NaMgF3 (space group R3c) was studied in r²SCAN+U, where its calculated least direct gap equals 7.79 eV.